| crystal | space group | system | method | remark | ionization potential (IP) [eV] | expt. |
|---|---|---|---|---|---|---|
| GaAl2PAs2 (11-20) surface | P3m1, no. 156 | 5.9-Å-thick slab | PBEsol | - | 5.38 | - |
| Tl3AsSe2S | Cm | (010) surface, 14.4 Å film | PBEsol | - | 4.68 | - |
| Cd2SnO4 | Pbam | (010) surface, 5.1 Å film | optB88-vdW | - | 5.93 | - |
| BiInSe2Te | R3m, no. 160 | atomically thin sheet, 1 layer thick | HSE06@PBE | doubtful | 5.99 | - |
| 1T-Sc2CCl2 | - | atomically thin sheet, 1 layer thick | rVV10 | - | 6.08 | - |
| ordered Hf0.2Zr0.8O2 (100) surface | I4/m, no. 87 | 8.0-Å-thick slab | LDA | - | 4.39 | - |
| HfZrSe4 | P21/m | sheet, 1 layer | HSE06@PBE | - | 5.92 | - |
| beta-Ge3N4 (0001) surface | P6_3/m, no. 176 | 4.6-Å-thick slab | HSE06@PBE | - | 6.91 | - |
| NaBeAs | P63/mmc | (11-20) surface, 3.8 Å film | LAK | - | 4.42 | - |
| beta-PtI2 (001) surface | P2_1/c, no. 14 | 6.7-Å-thick slab | HSE06@PBE | - | 6.07 | - |
| CoZnOS | P3m1 | (11-20) surface, 3.4 Å film | PBEsol | - | 4.98 | - |
| 4H-SnS2 | P6_3mc, no. 186 | atomically thin sheet, N = 3 layers | PBE+D3(BJ) | - | 6.65 | SnS2 (P-3m1): ionisation energy = 6.44 eV (single crystal, 300 K, slight surface contamination, possible band bending, XPS) |